First-principles data

CaMg2Bi2 [P-3m1] (+1.5% biaxial strain in the (0001) plane) was studied in rSCAN, where its calculated minimum direct band gap equals 0.850 eV. Within HISS, Sn<sub>2</sub>PbSi<sub>5</sub> [Cm, #8] is found to have a calculated minimum direct band gap of 0.798 eV. Within r2SCAN+D3(BJ)-ATM, In<sub>2</sub>ScAlAs<sub>4</sub> [R3m, #160] (lattice fixed to that of In<sub>2</sub>GaAlAs<sub>4</sub>) is found to have a calculated minimum direct band gap of 1.539 eV. marcasite-type FeSe<sub>2</sub> ((010) in-plane biaxial strain of +3%) was studied in r2SCANh, where its calculated minimum direct band gap equals 1.947 eV.